First-principles data

| crystal | space group | theory | minimum optical phonon frequency ω_min at the Γ point (imaginary modes negative) [cm-1] |
|---|---|---|---|
| CuCd2GaTe4 | I-42m | GGA-PBEsol | 42.69 |